Calculated properties

ZrTaAg$_{8}$ (#65) by MACE-MPA-0 (machine-learned potential) (remark: without LO-TO splitting) -> maximum zone-center phonon frequency (no LO-TO splitting) 151 1/cm
Ni$_{6}$PdCo (#123) by r2SCAN -> net magnetic moment μ 0.8 μ_B/atom
Mn$_{4}$Fe$_{2}$PbGa (#115) by SevenNet-l3i5 (machine-learned potential) (remark: not the ground state; doubtful: it relaxed to a cell whose proportions differ from the given one's by over 8%) -> formation enthalpy 0.2 eV/atom
MgCd$_{4}$STe$_{4}$ (#119) by r2SCAN -> elastic tensor component C$_{13}$ 37.33 GPa, elastic tensor component C$_{33}$ 52.36 GPa, elastic tensor component C$_{44}$ 19.90 GPa, Poisson's ratio ν$_{H}$ in the Hill approximation 0.350, polycrystalline P-wave velocity 3.481 km/s, polycrystalline shear wave velocity 1.671 km/s
Ta$_{2}$Nb$_{2}$Ru$_{5}$Co (#8), Cm ordering, 60% unlike pairs by PET-OMat-S (machine-learned potential) -> E − E(Cm order, 80% unlike pairs) -0.565 meV per atom
CdPbTe$_{2}$ (#123) by optB88-vdW -> formation enthalpy -0.3 eV/atom
ZnS (#156) by r²SCAN0 -> calculated E$_{gap}$ 4.3 eV; vs observed: ZnS (sphalerite, F-43m): band gap 3.8 eV (p-type)
B20 CrGe, -0.75% axial strain in the [111] direction by LDA -> density of states N(E) averaged over approximately E$_{F}$ ± 0.2 eV 0.940 states/eV per atom, electron spin polarization in an energy window around E$_{F}$ 34.17 %, maximum spin magnetic moment on a single atom 0.896 Bohr magnetons
MnNbO$_{3}$ (#167) by HSE06 -> calculated E$_{gap}$ 0.0 eV
TiRuPt$_{2}$Si$_{5}$ (#156), +1.5% axial strain in the [0001] direction by LAK -> density of states N(E) averaged over approximately E$_{F}$ ± 0.2 eV 0.324 states/eV per atom
UWB$_{4}$ (#65) by AM05+SOC -> maximum spin magnetic moment on a single atom 0.325 Bohr magnetons, maximum absolute local orbital moment 0.439 Bohr magnetons
Nb$_{7}$W$_{6}$O$_{30}$ (#143) by r2SCAN -> mass per unit volume 6.560 g cm⁻³, mean NN distance 1.917 Å, a-axis lattice constant 5.337 Å, cell parameter along the c axis 22.91 Å